- Sn2Hg2Ag4SeS7 (P1): r²SCAN theoretical energy band gap 0.33 eV
- Ca4NBiSe (Cmcm), tellurium atom occupying a bismuth lattice site (Te(Bi)), 1 in 4: r²SCAN a-axis length 6.717 angstrom, lattice parameter b 15.56 angstrom, unit cell dimension c 6.738 angstrom, average of the 9 shortest interatomic distances from the doping site 3.337 angstrom, relative change in volume per atom -0.236 %
- Pt12FeV3 (P4/mmm), gold atom occupying a platinum lattice site (Au(Pt)) (site 2 of 5), 4.17% Au: GGA-PBEsol mean density of states in a window of roughly ±0.4 eV centred on E_F 1.099 states/eV per atom, spin polarisation in the vicinity of the Fermi level 23.61 %, total magnetic moment per cell 15.45 μB, maximum site-projected spin moment 3.317 μB
- CuScRa2O4 (P4/mmm), tin atom occupying a scandium lattice site (Sn(Sc)), 1 in 4: r²SCAN (remark: doubtful) total magnetic moment per cell 0.926 μB
- Ga4ZrSc (Imm2), (010) slab, 9.8 Å film: HSE06 theoretical energy band gap 0.00 eV
- ZrGe (zirconium monogermanide) (Cmcm): GGA-PBEsol cell volume per atom 18.3 Å³/atom
- MnMoTa2 (P4/mmm), (110) slab, 8.8 Å film: MACE-MPA-0 (machine-learned potential) specific surface energy 2.60 J/m2
- Pt3Al (Pm-3m), Si substituting for Pt, 8.33% Si: LDA mean density of states in a window of roughly ±0.4 eV centred on E_F 0.252 states/eV per atom